Calculated properties

Crystal  System  Method  Isotropic component of the boron-11 hyperfine interaction [MHz]  b(¹¹B) (A∥ = a + 2b) [MHz]  e²qQ/h for ¹¹B [MHz]  net unpaired spin inside the atomic Voronoi polyhedron [electrons]
h-BN  substitutional Mg impurity at the B site ($\mathrm{Mg_{B}}$), at the measured lattice, charge 0, spin 1/2, about C1 symmetry, nucleus: B with 3 N at 1.42 to 1.45 Å, 1.42 Å from the atom with the most spin  DD-PBE0 on HSE06 geometries  -15.1  4.48  3.70  0.002